Within r2SCAN, a Zn atom (bonded to 4 O at 1.95 to 1.99 Å) in amorphous oxide of In and Zn in the atomic ratio 1:3 (defect-free, quenched sample 6) (remark: such values missed their lab check; a learned potential made the glass; the sign means little, as η is near 1) is found to have a quadrupole coupling C_Q of ⁶⁷Zn of 11.9 MHz and a field-gradient asymmetry η of 0.94.

The etch step HBr(g) → Br (on 1 Al) + H (on 1 O) (HBr splitting its H-Br bond, starting over Al and O) on hydroxylated α-Al2O3(1-102), with 4.1 terminal OH and 4.1 bridging OH per nm² (1.22 nm² cell) was studied in rev-vdW-DF2//r2SCAN+rVV10 (remark: not checked against measurements), where its reaction energy (from the separated reactants to the product) equals -1.63 eV.

N at a vacancy of Cu near Cu on Al's site in Cu2Al3 in #164 (replacing one 2d Al atom) was studied in r2SCAN, where its distance from the N defect atom to the nearest Cu site of the perfect lattice equals 1.22 Å.

Within DD-PBE0 on HSE06 geometries, Al on Ge's site next to Si on Ge's site in α-quartz GeO2 in P3121 (charge 0, spin 1/2, about C1 symmetry, nucleus: Ge with 4 O at 1.72 to 1.75 Å, 3.96 Å from the atom with the most spin) (remark: HSE06, which gave the structure, may spread the hole too far; the isotropic part lacks core polarization) is found to have an isotropic ⁷³Ge hyperfine coupling a of 2.25 MHz and an axial ⁷³Ge hyperfine coupling b (A∥ = a + 2b) of -0.10 MHz.